Simulation summary

Calculations on rhombohedral LaNiCuGa (R3m, No. 160) (uniaxial [1-100] strain of +3%) with rev-vdW-DF2 yield a theoretical band gap of 0.0 eV.
Calculations on rhombohedral ordered In0.75Al0.25P0.75Sb0.25 (R3m, No. 160) with PBEsol yield a formation energy of -0.2 eV per atom.
Calculations on monoclinic ordered Ba1.5Sr0.5SnS4 (C2, No. 5) with r2SCAN yield an electron effective mass of 0.54 electron masses.
With HSE06, we obtain for orthorhombic HfPtGa2 (Cmcm, No. 63) a density of states within about 0.4 eV of the Fermi level of 0.276 states/eV per atom, a shear modulus (Hill average) of 69.66 GPa, a Young's modulus (Hill average) of 182.4 GPa, a highest zone-centre vibration of the computed cell of 255.0 cm⁻¹, a Poisson's ratio (Hill average) of 0.309 and a longitudinal speed of sound in a polycrystal of 4.443 km/s.
Calculations on tetragonal B2NP (P-4m2, No. 115) (at p = 2 GPa) with LAK yield a theoretical smallest direct gap of 1.971 eV.
Calculations on LiAsF6 (C2/m) with RPA@r2SCAN yield a formation energy of -2.6 eV per atom.
Calculations on tetragonal Sr3PtO4 (I4/mmm, No. 139) with HSE06 yield a density of 6.910 g/cm³, a mean distance to the nearest neighbour of 2.234 Å, a lattice constant a of 6.123 Å, a lattice constant c of 6.691 Å and a mean distance from the Sr site to its first shell of neighbours of 2.655 Å.
With MACE-MPA-0 (machine-learned potential), we obtain for tetragonal MgZr3N4 (I4/mmm, No. 139) a formation energy of -1.6 eV per atom.
With SevenNet-l3i5 (machine-learned potential), we obtain for rhombohedral Hf2V3Rh (R-3m, No. 166) a volume of 16 Å³ per atom.
With r2SCAN, we obtain for orthorhombic YGe2 (Fddd, No. 70) a density of states within about 0.4 eV of the Fermi level of 0.340 states/eV per atom and a highest zone-centre vibration of the computed cell of 228.6 cm⁻¹.
Calculations on trigonal YAsO2S (P3m1, No. 156) with TASK yield an electron effective mass of 0.68 electron masses.
Calculations on YCo2NiB (P4/mmm) with PBEsol yield a formation energy of -0.4 eV per atom.
With MS-B86bl, we obtain for trigonal CaCr2As2 (P-3m1, No. 164) (remark: not the ground state) a volume of 22 Å³ per atom.
With HSE06, we obtain for orthorhombic Zr2Co2Ag (Immm, No. 71) (-0.75% (001) biaxial strain) (remark: doubtful: it relaxed to a cell whose proportions differ from the given one's by over 8%) a magnetic moment of 0.3 μB per atom.
Calculations on trigonal ordered Sc0.5Ga0.5N (P3m1, No. 156) (uniaxial [1-100] strain of -1.5%) with PET-MAD-S 1.6 (machine-learned potential) (remark: without LO-TO splitting) yield a highest zone-center phonon of 649 cm⁻¹.
With LDA, we obtain for rhombohedral Mg2NBr (R-3m, No. 166) an elastic constant C13 of 28.76 GPa, an elastic constant C33 of 161.2 GPa, an elastic constant C44 of 32.70 GPa, a Poisson's ratio (Hill average) of 0.235, a longitudinal speed of sound in a polycrystal of 6.405 km/s and a transverse speed of sound in a polycrystal of 3.772 km/s.